DD-PBE0 on HSE06 geometries predicts that the O(N)–Ti(Al) pair in 2H-AlN (charge -1, spin 3/2, about C1 symmetry, nucleus: Al with 4 N at 1.81 to 1.90 Å, 3.2 Å from the atom with the most spin) (remark: the isotropic part lacks core polarization) has an a_iso(²⁷Al) of 12.5 MHz and a ²⁷Al dipolar hyperfine coupling b (A∥ = a_iso + 2b) of 0.78 MHz. PBEsol on HSE06 geometries predicts that Ga on Al's site next to a vacancy of O in α-Al2O3 (R-3c) (charge -1, spin 1/2, about C1 symmetry, nucleus: Al with 5 O at 1.87 to 2.02 Å, 2.59 Å from the atom with the most spin) (remark: the isotropic part lacks core polarization) has an a_iso(²⁷Al) of 612 MHz and a ²⁷Al dipolar hyperfine coupling b (A∥ = a_iso + 2b) of 21.5 MHz.